DFT results

Q: What does PET-OMat-S (machine-learned potential) give for YRhNi2 (space group C2/m, no. 12)?
A: The maximum zone-centre phonon frequency ω_max of the modelled cell is 227.9 cm^-1.

Task: estimate the PET-OMat-S (machine-learned potential) result for TaOsFeZn (space group Imm2, no. 44).
Answer: maximum zone-centre phonon frequency ω_max of the modelled cell 225.7 cm^-1

Q: What does r²SCAN+D3(BJ) give for PdS2Cl2 (space group C2/m, no. 12) (remark: doubtful)?
A: The maximum zone-centre phonon frequency ω_max of the modelled cell is 468.2 cm^-1.

Q: What does GGA-PBEsol give for PbGeSnSSe2 (space group Amm2)?
A: The maximum zone-centre phonon frequency ω_max of the modelled cell is 199.3 cm^-1.

Task: estimate the MACE-MPA-0 (machine-learned potential) result for NbCo (space group Pmma, no. 51).
Answer: maximum zone-centre phonon frequency ω_max of the modelled cell 205.5 cm^-1

Task: estimate the MACE-MPA-0 (machine-learned potential) result for BaCa4Cd (space group P4/mmm, no. 123).
Answer: maximum zone-centre phonon frequency ω_max of the modelled cell 146.9 cm^-1

Task: estimate the PET-OMat-S (machine-learned potential) result for Ag2NiSnS4 (space group Fmm2, no. 42).
Answer: maximum zone-centre phonon frequency ω_max of the modelled cell 288.5 cm^-1

Task: estimate the PET-OMat-S (machine-learned potential) result for ScTa2Fe3 (space group P4/mmm, no. 123).
Answer: maximum zone-centre phonon frequency ω_max of the modelled cell 280.4 cm^-1

Q: What does GGA-PBEsol give for magnesium orthogermanate (Mg2GeO4) (space group Fd-3m, no. 227)?
A: The maximum zone-centre phonon frequency ω_max of the modelled cell is 742.9 cm^-1.

Q: What does PET-OMat-S (machine-learned potential) give for Mg3Zn2CdCl6 (space group C2/m)?
A: The maximum zone-centre phonon frequency ω_max of the modelled cell is 364.9 cm^-1.

Task: estimate the MACE-MPA-0+D3(BJ) (machine-learned potential) result for AgInSnSe4 (space group I-4).
Answer: maximum zone-centre phonon frequency ω_max of the modelled cell 217.9 cm^-1

Q: What does PET-OMat-S (machine-learned potential) give for Nb3Ag2 (space group Fmmm, no. 69)?
A: The maximum zone-centre phonon frequency ω_max of the modelled cell is 237.3 cm^-1.

Q: What does r²SCAN give for Cs2Rb2OIBr (space group I4mm, no. 107)?
A: The maximum zone-centre phonon frequency ω_max of the modelled cell is 240.4 cm^-1 and the mixing energy relative to Cs2Rb2OBr2 and Cs2Rb2OI2 in the I4/mmm structure is 3.143 meV atom⁻¹.

Task: estimate the MACE-MPA-0 (machine-learned potential) result for TiVRhPt (space group Pmmm, no. 47).
Answer: maximum zone-centre phonon frequency ω_max of the modelled cell 231.2 cm^-1 and mixing energy relative to V2RhPt and Ti2RhPt in the P4/mmm structure 9.992 meV atom⁻¹

Q: What does r²SCAN give for Cs6B2S5O (space group Pm, no. 6)?
A: The maximum zone-centre phonon frequency ω_max of the modelled cell is 1309 cm^-1 and the mixing energy relative to Cs3BO3 and Cs3BS3 in the P63/m structure is 0.585 meV atom⁻¹.

Task: estimate the MEAM (force field) result for MnFeNi4 (space group Pmmm, no. 47) (remark: doubtful: it relaxed to a cell whose proportions differ from the given one's by over 8%).
Answer: maximum zone-centre phonon frequency ω_max of the modelled cell 295.7 cm^-1

Q: What does GGA-PBEsol give for NiCN2 (space group P-6m2) (at 8 GPa)?
A: The maximum zone-centre phonon frequency ω_max of the modelled cell is 1977 cm^-1 and the max. atomic spin moment m_s is 0.000 μ_B.

Task: estimate the HSE result for Sr2Mg4BiSb3 (space group Amm2, no. 38).
Answer: maximum zone-centre phonon frequency ω_max of the modelled cell 308.0 cm^-1

Q: What does r²SCAN give for Cs3Rb3ZnHg2Te3 (space group Imm2, no. 44)?
A: The maximum zone-centre phonon frequency ω_max of the modelled cell is 79.08 cm^-1 and the mixing energy relative to CsRbHgTe and CsRbZnTe in the F-43m structure is 0.002 meV atom⁻¹.

Q: What does PET-OMat-S (machine-learned potential) give for Pb3SnSe3S (space group Cm, no. 8)?
A: The maximum zone-centre phonon frequency ω_max of the modelled cell is 166.8 cm^-1 and the mixing energy relative to Pb3SnS4 and Pb3SnSe4 in the C2/m structure is 4.735 meV atom⁻¹.

Q: What does r²SCAN give for LuAgO (space group P4/nmm)?
A: The maximum zone-centre phonon frequency ω_max of the modelled cell is 636.0 cm^-1.

Task: estimate the MACE-MPA-0 (machine-learned potential) result for LaYSc2Ge2O10 (space group C2, no. 5).
Answer: maximum zone-centre phonon frequency ω_max of the modelled cell 748.2 cm^-1

Task: estimate the HSE result for Cs2Ag2ZnHgSe4 (space group C222, no. 21).
Answer: maximum zone-centre phonon frequency ω_max of the modelled cell 166.1 cm^-1

Q: What does PET-MAD-S 1.6 (machine-learned potential) give for Ca5MgLa4 (space group P2/m, no. 10)?
A: The maximum zone-centre phonon frequency ω_max of the modelled cell is 193.0 cm^-1.

Task: estimate the r²SCAN result for CoSbS (space group Pca21).
Answer: maximum zone-centre phonon frequency ω_max of the modelled cell 370.6 cm^-1

Q: What does r²SCAN give for K4Ga3BC4 (space group Imm2, no. 44)?
A: The maximum zone-centre phonon frequency ω_max of the modelled cell is 865.8 cm^-1.

Q: What does MACE-MPA-0 (machine-learned potential) give for Mn2GaSi (space group Immm, no. 71)?
A: The maximum zone-centre phonon frequency ω_max of the modelled cell is 276.7 cm^-1.

Task: estimate the HSE result for CoNi5Al2 (space group I4/mmm, no. 139) (remark: doubtful).
Answer: maximum zone-centre phonon frequency ω_max of the modelled cell 354.8 cm^-1 and mixing energy relative to Ni3Al and Co3Al in the Pm-3m structure 29.94 meV atom⁻¹

Q: What does PET-OMat-S (machine-learned potential) give for Cs2KNb3O9 (space group P3m1, no. 156)?
A: The maximum zone-centre phonon frequency ω_max of the modelled cell is 810.9 cm^-1.

Task: estimate the PET-MAD-S 1.6+D3(BJ) (machine-learned potential) result for Bi3SbS4F4 (space group Pm, no. 6).
Answer: maximum zone-centre phonon frequency ω_max of the modelled cell 336.6 cm^-1

Task: estimate the SevenNet-l3i5 (machine-learned potential) result for Sc2SeO (space group R-3m, no. 166).
Answer: maximum zone-centre phonon frequency ω_max of the modelled cell 492.1 cm^-1

Q: What does DFT-LDA give for Cd2Si2PSbAs2 (space group C2, no. 5)?
A: The maximum zone-centre phonon frequency ω_max of the modelled cell is 452.4 cm^-1.